First-principles data

Task: estimate the r²SCAN+rVV10 result for Ba$_2$ZnCoO$_2$Te$_2$ in P3m1, #156.
Answer: mean atomic volume 25.1 Å³ per atom

Q: What does r2SCAN meta-GGA give for Nb$_2$MoCo in P4/mmm, #123?
A: The mean atomic volume is 15.7 Å³ per atom.

Task: estimate the r2SCAN meta-GGA result for Y$_3$Sc$_4$Rh$_4$ in Immm, #71.
Answer: mean atomic volume 21.4 Å³ per atom

Q: What does r²SCAN+rVV10 give for Cs$_2$Ag$_2$SeS in P2$_1$/m, #11?
A: The mean atomic volume is 40.1 Å³ per atom.